Calculated properties

Calculations on a missing Zn atom in sphalerite (ZnS) (minimum-energy configuration at every charge state) with DD-r²SCAN (remark: not checked against measurements) yield an isotropic elastic dipole in charge state -2 with the Fermi level at the VBM (positive for lattice expansion) of -4.1 eV.